compound  symmetry  case  method  result
Co₂FeScSb₂  Pmn2₁, no. 31  substitutional Rh on the Co site (next to 1 Fe, 4 Sb and 3 Sc), sublattice concentration 1/8  PBEsol+DMFT  highest long-lived on-site d-electron moment in the paramagnetic (PM) phase 2.504 Bohr magnetons; largest instantaneous d-shell moment m_inst 2.735 Bohr magnetons
NiPt₂W  -  (100)-cut slab, thickness ≈ 10 Å, indexed as {110} in the underlying tetragonal cell  PBEsol+DMFT  highest long-lived on-site d-electron moment in the paramagnetic (PM) phase 0.110 Bohr magnetons; largest instantaneous d-shell moment m_inst 1.041 Bohr magnetons; quasi-particle mass in units of the bare band mass 1.147